Relaxed structures from a DFT study of interstitial Li at the Ga core of the 90° Shockley partial in GaAs (F-43m)

They can include metastable forms and reference structures, such as a clean host or a free molecule. Learned potentials proposed many of the starting structures, and made any amorphous part.

The defect in the dipole's cell (As288Ga288Li, charge -1), relaxed in r2SCAN:
577
Lattice="19.6274 -19.6999 0.0151 21.968 19.6999 -0.0305 0 0 16.0337" pbc="T T T"
As 20.421 -16.829 0.032
Ga 22.704 -15.995 0.021
As 15.67 -13.542 0.029
As 22.61 -13.542 0.016
Ga 17.986 -12.717 0.026
Ga 24.889 -12.687 0.004
As 10.98 -10.262 0.033
As 17.961 -10.254 0.016
Ga 13.31 -9.423 0.009
Ga 20.279 -9.436 0.01
As 20.316 -6.977 0.006
Ga 22.633 -6.153 -0.002
Ga 29.462 -6.249 0.002
Ga 8.595 -6.125 0.027
Ga 15.7 -6.145 0.004
As 8.505 -3.663 0.029
As 36.181 -3.734 0.031
Ga 3.807 -2.871 0.028
Ga 18.193 -2.867 -0.003
As 18.539 -0.422 -0.005
As 38.156 -0.429 0.014
Ga 1.109 0.413 0.044
Ga 7.867 0.405 0.036
As 35.426 2.808 0.027
As 21.148 2.873 -0.011
Ga 23.485 3.703 -0.014
Ga 37.727 3.691 0.017
Ga 16.668 3.772 -0.008
As 30.604 6.095 0.025
As 16.717 6.202 -0.002
As 23.588 6.16 -0.007
Ga 32.943 6.94 0.019
Ga 19.012 7.007 -0.007
Ga 25.921 6.968 -0.002
As 25.949 9.432 0
As 19.022 9.451 -0.001
Ga 14.426 10.227 0.014
Ga 21.321 10.271 -0.006
Ga 28.276 10.253 0.014
As 14.389 12.661 0.05
As 21.277 12.723 -0.003
As 28.247 12.721 0.002
Ga 16.66 13.524 0.005
Ga 23.58 13.542 -0.004
As 23.472 15.997 -0.006
Ga 18.816 16.817 0.004
Ga 31.738 -3.003 0.105
As 3.455 -0.418 0.096
Ga 35.793 0.329 0.09
Ga 30.6 3.603 0.063
Ga 14.046 0.633 0.215
As 32.216 -0.689 0.426
Ga 11.818 0.612 1.176
As 12.241 -3.574 1.86
As 28.748 -0.483 1.937
Ga 24.332 0.419 1.927
As 10.974 2.926 1.882
Ga 8.698 7.02 1.94
As 16.971 -16.827 2.041
Ga 19.266 -15.992 2.037
As 19.162 -13.537 2.027
As 26.042 -13.502 1.994
Ga 14.464 -12.755 2.035
Ga 21.463 -12.716 2.019
As 14.463 -10.267 2.021
As 21.43 -10.261 2.012
As 28.305 -10.254 1.982
Ga 30.617 -9.494 1.992
Ga 9.817 -9.399 2.038
Ga 16.794 -9.437 2.023
Ga 23.73 -9.435 2.007
As 30.607 -7.073 1.991
As 16.836 -6.966 2.023
As 23.756 -6.985 2.002
As 9.827 -6.902 2.026
Ga 19.172 -6.153 2.012
Ga 26.061 -6.178 1.992
Ga 12.176 -6.061 1.951
As 5.023 -3.671 2.041
As 19.302 -3.692 2.014
As 26.149 -3.726 1.989
Ga 21.642 -2.857 1.996
Ga 28.455 -2.936 1.982
Ga 14.686 -2.819 1.978
Ga 35.086 -2.83 2.043
As 21.97 -0.41 1.981
Ga 17.522 0.419 2.031
Ga 39.284 0.414 2.006
As 4.225 2.884 2.015
As 17.725 2.876 1.998
As 24.643 2.868 1.979
Ga 34.177 3.533 2.045
Ga 20.031 3.707 1.997
Ga 27.024 3.655 1.985
Ga 6.476 3.761 1.97
Ga 13.234 3.82 1.972
As 27.094 6.13 1.995
As 34.103 6.052 2.016
As 13.266 6.237 1.993
As 20.131 6.162 1.997
Ga 29.445 6.931 2.036
Ga 15.574 6.995 2.002
Ga 22.443 6.99 1.997
As 15.576 9.429 2.013
As 22.473 9.448 2
As 29.463 9.424 2.017
Ga 17.865 10.26 2.002
Ga 24.789 10.27 2.003
As 17.821 12.705 2.003
As 24.76 12.732 2.003
Ga 20.108 13.533 2.001
Ga 27.078 13.564 2.01
As 19.999 15.98 1.996
Ga 22.277 16.814 1.996
As 21.977 19.271 2.004
Ga 32.882 -6.229 2.083
As 32.851 -3.806 2.128
Ga 7.343 -2.806 2.076
As 15.233 -0.407 2.066
As 34.632 -0.443 2.078
Ga 4.624 0.445 2.084
As 31.725 2.73 2.093
As 7.023 -0.34 2.234
Ga 31.059 0.323 2.268
Li 9.552 0.688 2.404
As 11.749 -0.364 3.609
Ga 11.186 -2.764 3.919
Ga 27.645 0.386 3.902
Ga 35.95 0.379 3.909
Ga 9.858 3.821 3.943
As 9.845 6.244 3.938
As 20.43 -16.825 4.042
Ga 22.714 -15.989 4.042
As 15.685 -13.537 4.034
As 22.612 -13.54 4.025
Ga 17.998 -12.713 4.03
Ga 24.901 -12.716 4.013
As 10.979 -10.268 4.036
As 17.97 -10.255 4.022
As 24.862 -10.272 4.007
Ga 27.158 -9.472 3.991
Ga 13.3 -9.395 4.015
Ga 20.285 -9.437 4.016
As 20.321 -6.981 4.012
As 27.157 -7.042 3.994
As 13.32 -6.902 3.991
Ga 29.466 -6.318 3.99
Ga 22.634 -6.153 4.005
Ga 15.676 -6.113 4.024
Ga 8.67 -6.015 4.037
As 29.469 -3.909 3.97
As 22.752 -3.699 3.999
As 36.234 -3.739 4.014
As 15.775 -3.644 4.031
As 8.697 -3.499 4.042
Ga 3.781 -2.883 4.035
Ga 25.068 -2.879 3.99
Ga 18.16 -2.849 4.014
As 3.452 -0.424 4.039
As 25.339 -0.428 3.973
As 38.276 -0.429 4.047
Ga 1.128 0.419 4.023
Ga 14.059 0.419 4.034
Ga 20.872 0.425 4.015
As 28.157 2.814 4.01
As 35.455 2.83 4.042
As 14.293 2.882 3.96
As 21.159 2.875 3.997
As 7.564 3.014 4.01
Ga 16.595 3.697 3.996
Ga 23.496 3.702 3.986
Ga 37.751 3.703 4.013
As 16.683 6.148 4.003
As 23.599 6.165 3.995
Ga 32.944 6.933 4.016
Ga 12.141 7.027 3.998
Ga 18.984 6.974 3.999
Ga 25.933 6.983 3.995
As 12.131 9.45 3.999
As 19.008 9.425 4.001
As 25.97 9.455 4.002
Ga 14.437 10.225 4.02
Ga 21.308 10.256 4.004
Ga 28.302 10.293 4.012
As 14.417 12.652 4.042
As 21.268 12.709 4.005
As 28.303 12.781 4.008
Ga 16.685 13.521 4.014
Ga 23.569 13.532 4.006
As 23.454 15.986 4.004
Ga 18.867 16.817 4.013
Ga 31.697 -3.035 4.149
As 18.524 -0.406 4.075
Ga 30.595 3.57 4.09
As 30.603 6.073 4.06
Ga 7.967 0.625 4.439
As 31.225 -0.633 4.63
Ga 10.306 0.6 5.346
As 28.91 -0.608 5.734
As 34.886 -0.453 5.935
As 10.942 2.923 5.91
As 19.163 -13.535 6.038
As 26.04 -13.491 6.034
Ga 14.505 -12.706 6.033
Ga 21.465 -12.716 6.033
As 21.43 -10.261 6.023
As 28.31 -10.253 5.995
As 14.481 -10.235 6.018
Ga 30.613 -9.469 6.018
Ga 9.816 -9.401 6.037
Ga 16.81 -9.424 6.023
Ga 23.731 -9.436 6.01
As 16.848 -6.963 6.014
As 23.756 -6.988 6.008
As 30.609 -7.043 6.017
As 9.825 -6.906 6.039
Ga 19.181 -6.152 6.014
Ga 26.063 -6.192 6
Ga 12.17 -6.058 6.013
As 4.994 -3.707 6.032
As 19.308 -3.696 6.007
As 26.141 -3.748 5.995
As 12.225 -3.566 6.011
Ga 28.446 -3.001 5.952
Ga 21.644 -2.863 6.003
Ga 35.101 -2.915 6.011
Ga 7.305 -2.842 6.032
As 21.972 -0.417 6.011
Ga 24.289 0.436 5.985
Ga 39.364 0.429 6.028
As 4.226 2.886 6.033
As 17.698 2.869 6.006
As 24.624 2.881 5.998
Ga 13.235 3.723 5.975
Ga 20.019 3.694 5.997
Ga 26.99 3.692 5.984
Ga 34.26 3.683 6.038
Ga 6.484 3.774 6.047
As 13.258 6.168 5.986
As 20.123 6.153 6.003
As 27.081 6.156 6.006
As 34.155 6.15 6.025
Ga 8.707 7.012 5.965
Ga 15.557 6.973 6.007
Ga 22.438 6.977 5.999
Ga 29.43 6.957 6.033
As 15.572 9.413 6.02
As 22.467 9.435 6.006
As 29.457 9.441 6.021
Ga 17.867 10.238 6.007
Ga 24.784 10.252 6.007
As 17.835 12.681 6.006
As 24.748 12.712 6.008
Ga 20.119 13.528 6.016
Ga 27.062 13.537 6.007
As 20.018 15.978 6.017
Ga 22.297 16.82 6.02
As 22.061 19.285 6.039
As 16.973 -16.823 6.055
Ga 19.271 -15.992 6.051
Ga 32.906 -6.263 6.063
As 32.879 -3.835 6.11
Ga 14.636 -2.781 6.055
Ga 4.44 0.425 6.087
Ga 17.319 0.425 6.063
As 31.93 2.804 6.113
As 6.709 -0.434 6.184
As 14.918 -0.329 6.185
Ga 32.624 0.414 6.339
As 10.191 -0.395 7.644
Ga 27.881 0.405 7.838
Ga 10.813 -2.787 7.921
As 25.483 -0.421 7.92
Ga 35.936 0.374 7.939
Ga 9.87 3.779 7.933
As 15.677 -13.533 8.045
As 22.622 -13.533 8.037
Ga 17.994 -12.711 8.042
Ga 24.9 -12.669 8.027
As 10.978 -10.254 8.047
As 17.965 -10.249 8.033
As 24.877 -10.229 8.017
Ga 13.309 -9.419 8.024
Ga 20.283 -9.432 8.027
Ga 27.182 -9.43 8
As 20.319 -6.974 8.022
As 27.203 -6.986 8.004
As 13.349 -6.942 7.998
Ga 22.637 -6.151 8.013
Ga 29.509 -6.193 8.015
Ga 8.592 -6.127 8.046
Ga 15.696 -6.14 8.02
As 36.228 -3.783 8.01
As 15.824 -3.682 8.011
As 22.759 -3.692 8.007
As 29.566 -3.741 7.998
Ga 18.183 -2.865 8.013
Ga 25.081 -2.862 7.989
As 18.524 -0.42 8.009
As 38.248 -0.433 8.016
Ga 20.847 0.427 7.993
As 28.191 2.847 7.962
As 35.449 2.82 8.041
As 7.628 2.885 8.015
As 21.143 2.875 8.006
As 14.363 3.002 8.006
Ga 23.479 3.707 8
Ga 37.755 3.705 8.032
Ga 16.646 3.761 8.009
As 30.605 6.096 8.033
As 9.842 6.21 7.96
As 16.711 6.194 8.012
As 23.584 6.162 8.009
Ga 12.14 6.991 7.987
Ga 19.006 7.001 8.01
Ga 25.918 6.97 8.013
Ga 32.94 6.953 8.023
As 12.134 9.417 7.992
As 19.02 9.446 8.017
As 25.947 9.433 8.017
Ga 14.432 10.217 8.026
Ga 21.321 10.264 8.015
Ga 28.273 10.253 8.026
As 21.281 12.716 8.021
As 28.244 12.72 8.019
Ga 16.688 13.48 8.008
Ga 23.583 13.537 8.019
As 23.477 15.991 8.023
Ga 18.852 16.802 8.018
As 20.435 -16.823 8.06
Ga 22.717 -15.989 8.053
As 8.503 -3.668 8.053
Ga 3.81 -2.873 8.057
As 3.472 -0.419 8.144
Ga 1.145 0.421 8.104
Ga 7.914 0.41 8.119
Ga 30.606 3.602 8.062
As 14.404 12.65 8.058
Ga 31.884 -3.012 8.171
Ga 13.888 0.621 8.28
As 32.446 -0.623 8.643
Ga 11.648 0.614 9.318
As 34.695 -0.606 9.804
As 12.238 -3.568 9.876
As 28.759 -0.47 9.908
Ga 24.326 0.423 9.936
As 10.972 2.933 9.913
As 19.164 -13.533 10.045
As 26.044 -13.502 10.012
Ga 14.464 -12.75 10.048
Ga 21.466 -12.712 10.038
As 14.461 -10.263 10.036
As 21.434 -10.258 10.028
As 28.304 -10.256 9.999
Ga 30.615 -9.502 10.007
Ga 16.793 -9.435 10.038
Ga 23.735 -9.429 10.024
As 30.603 -7.081 10.007
As 16.834 -6.965 10.037
As 23.764 -6.979 10.016
As 9.827 -6.901 10.044
Ga 19.17 -6.152 10.026
Ga 26.071 -6.17 10.005
Ga 12.174 -6.053 9.968
As 19.299 -3.691 10.026
As 26.161 -3.716 9.994
Ga 35.102 -3.021 10.029
Ga 21.637 -2.857 10.007
Ga 28.47 -2.927 9.995
Ga 14.681 -2.808 9.995
As 21.967 -0.409 9.99
Ga 17.5 0.419 10.041
Ga 39.267 0.424 10.043
As 4.239 2.873 10.038
As 17.719 2.875 10.014
As 24.641 2.871 9.992
Ga 34.151 3.559 10.033
Ga 20.025 3.706 10.014
Ga 27.022 3.656 9.998
Ga 6.486 3.76 9.994
Ga 13.214 3.828 9.981
As 27.092 6.131 10.009
As 34.097 6.068 10.022
As 13.273 6.243 10.011
As 20.128 6.162 10.016
Ga 29.44 6.937 10.043
Ga 8.701 7.016 9.961
Ga 15.578 6.995 10.018
Ga 22.441 6.987 10.017
As 15.58 9.426 10.029
As 22.472 9.444 10.022
As 29.462 9.428 10.029
Ga 17.869 10.255 10.024
Ga 24.788 10.266 10.022
As 17.824 12.699 10.03
As 24.76 12.727 10.026
Ga 20.111 13.527 10.024
Ga 27.078 13.561 10.03
As 19.998 15.978 10.027
Ga 22.277 16.814 10.023
As 21.961 19.271 10.041
As 16.979 -16.82 10.06
Ga 19.278 -15.987 10.059
Ga 9.816 -9.395 10.054
Ga 32.892 -6.302 10.104
As 5.026 -3.676 10.065
Ga 7.343 -2.8 10.1
As 15.21 -0.398 10.067
Ga 4.661 0.427 10.12
As 31.703 2.761 10.117
As 32.854 -3.881 10.197
As 7.042 -0.344 10.255
Ga 31.028 0.368 10.347
As 11.753 -0.358 11.655
Ga 11.188 -2.75 11.936
Ga 27.66 0.379 11.909
Ga 9.859 3.807 11.941
As 15.667 -13.548 12.049
As 22.611 -13.544 12.042
Ga 17.987 -12.722 12.046
Ga 24.9 -12.719 12.029
As 17.963 -10.261 12.037
As 24.859 -10.275 12.024
Ga 27.154 -9.477 12.008
Ga 13.299 -9.392 12.033
Ga 20.28 -9.441 12.031
As 20.318 -6.984 12.025
As 27.151 -7.046 12.01
As 13.319 -6.899 12.008
Ga 29.461 -6.331 12.009
Ga 22.632 -6.154 12.017
Ga 15.676 -6.113 12.039
As 29.45 -3.92 11.984
As 22.749 -3.699 12.007
As 15.776 -3.645 12.042
Ga 25.065 -2.876 11.994
Ga 18.16 -2.849 12.029
As 25.345 -0.425 11.975
As 38.066 -0.431 11.982
Ga 14.053 0.408 12.046
Ga 20.879 0.423 12.028
Ga 35.669 0.395 11.999
As 28.152 2.814 12.024
As 35.405 2.849 12.032
As 14.291 2.877 11.967
As 21.16 2.875 12.011
As 7.576 3 12.019
Ga 16.588 3.695 12.011
Ga 23.497 3.7 12.004
Ga 37.739 3.689 12.022
As 16.683 6.147 12.021
As 9.848 6.234 11.955
As 23.601 6.162 12.013
Ga 32.939 6.936 12.034
Ga 12.138 7.023 12.011
Ga 18.983 6.975 12.02
Ga 25.935 6.979 12.014
As 12.128 9.444 12.014
As 19.006 9.427 12.027
As 25.972 9.451 12.02
Ga 14.439 10.203 12.041
Ga 21.307 10.256 12.025
Ga 28.303 10.291 12.029
As 21.265 12.71 12.03
As 28.307 12.778 12.025
Ga 16.675 13.506 12.041
Ga 23.567 13.531 12.026
As 23.451 15.985 12.028
Ga 18.83 16.818 12.024
As 20.433 -16.827 12.062
Ga 22.719 -15.994 12.055
As 10.979 -10.266 12.052
Ga 8.672 -6.012 12.055
As 36.206 -3.747 12.074
As 8.702 -3.502 12.06
Ga 3.778 -2.881 12.055
As 3.439 -0.424 12.06
As 18.532 -0.406 12.076
Ga 1.112 0.416 12.054
Ga 30.572 3.61 12.115
As 30.593 6.098 12.072
As 14.415 12.624 12.075
Ga 31.671 -3.049 12.188
Ga 8.071 0.614 12.326
As 31.142 -0.645 12.608
Ga 10.307 0.614 13.345
As 28.869 -0.64 13.762
As 10.948 2.93 13.924
As 26.038 -13.502 14.047
Ga 21.454 -12.725 14.045
As 21.42 -10.269 14.038
As 28.302 -10.264 14.012
As 14.479 -10.239 14.033
Ga 30.605 -9.482 14.033
Ga 16.808 -9.428 14.04
Ga 23.721 -9.446 14.026
As 30.591 -7.062 14.037
As 16.848 -6.966 14.029
As 23.743 -6.997 14.023
Ga 19.181 -6.153 14.029
Ga 26.048 -6.206 14.015
Ga 12.171 -6.056 14.033
As 26.107 -3.761 14.005
As 4.998 -3.708 14.046
As 19.312 -3.697 14.021
As 12.227 -3.562 14.028
Ga 28.409 -3.038 13.973
Ga 21.65 -2.864 14.017
Ga 7.304 -2.833 14.04
As 21.984 -0.417 14.024
As 34.711 -0.448 14.044
Ga 24.307 0.429 14.004
Ga 39.207 0.408 14.019
As 4.228 2.878 14.047
As 17.705 2.872 14.019
As 24.627 2.876 14.015
Ga 13.238 3.727 13.976
Ga 20.025 3.695 14.014
Ga 26.991 3.685 14.008
Ga 6.485 3.763 14.038
As 34.148 6.143 14.04
As 13.261 6.172 14.001
As 20.126 6.153 14.021
As 27.083 6.15 14.025
Ga 8.703 7.003 13.973
Ga 15.56 6.974 14.026
Ga 22.442 6.976 14.018
As 15.572 9.412 14.046
As 22.47 9.434 14.024
As 29.458 9.443 14.041
Ga 17.862 10.249 14.03
Ga 24.786 10.252 14.024
As 17.819 12.696 14.043
As 24.75 12.711 14.025
Ga 20.103 13.54 14.031
Ga 27.064 13.537 14.023
As 19.991 15.994 14.034
Ga 22.273 16.826 14.029
As 21.955 19.284 14.023
As 16.945 -16.829 14.064
Ga 19.253 -16.003 14.06
As 19.15 -13.545 14.054
Ga 14.498 -12.712 14.054
Ga 9.818 -9.404 14.058
As 9.828 -6.907 14.056
Ga 32.886 -6.281 14.082
As 32.832 -3.865 14.139
Ga 35.032 -2.899 14.065
Ga 14.643 -2.795 14.072
As 6.74 -0.42 14.109
Ga 4.461 0.417 14.091
Ga 17.358 0.426 14.071
As 31.886 2.837 14.118
Ga 34.224 3.672 14.073
Ga 29.429 6.961 14.06
As 14.972 -0.345 14.171
Ga 32.383 0.426 14.37
As 10.198 -0.383 15.675
Ga 10.817 -2.786 15.943
As 25.496 -0.427 15.947
Ga 27.9 0.393 15.887
Ga 9.868 3.784 15.931
As 24.859 -10.25 16.033
Ga 27.161 -9.458 16.015
As 27.164 -7.024 16.022
As 13.351 -6.946 16.014
As 29.476 -3.825 16.011
As 15.832 -3.686 16.028
As 22.756 -3.694 16.026
Ga 25.079 -2.867 16.014
Ga 20.863 0.424 16.012
As 28.191 2.841 15.986
As 7.623 2.888 16.024
As 14.38 3.027 16.015
As 9.839 6.211 15.975
Ga 12.138 6.991 16
As 12.131 9.417 16.011
